Crystal	Space group	Case	Theory	Result
HfSn3S6Se2	#12	-	PBEsol	Debye temperature derived from elastic moduli 248.7 K
Ti2PtPd	#123	-	MS-PBEl	density of states within about 0.2 eV of the Fermi energy 1.055 states/eV per atom; average Fermi velocity 3.843 10⁵ m/s
Cu2MgSiSe2Te2	C2	-	mBEEF	effective mass of electrons 0.16 m_0
GaAl3P2Sb2	R3m	+1.2% shear strain between [11-20] and [1-100]	LDA	ΔE vs. the undeformed cell 0.278 meV per atom; shear stress 0.366 GPa
Ta4GeSiN2	#187	-	HSE06	density of states within about 0.2 eV of the Fermi energy 0.350 states/eV per atom
Ba5Ta4O15	P-3m1	+1.6% uniaxial strain along [1-100]	r2SCAN	ΔE vs. the undeformed cell 2.232 meV per atom; σ (uniaxial, tension positive) 3.052 GPa
beta-MgCl2	P-3m1	-	PET-OMat-S+D3(BJ) (machine-learned potential)	average κL at 300 K 7.654 W/m-K; in-plane (⊥ c) lattice thermal conductivity at 300 K 10.61 W/m-K; lattice contribution to the c-axis thermal conductivity at 300 K 1.749 W/m-K; isotopically pure lattice thermal conductivity κ_pure at 300 K, averaged over x, y and z 7.841 W/m-K
Hg2Pb2AsP2Sb	C2	-	r2SCAN+rVV10	average volume per atom 29.5 A^3/atom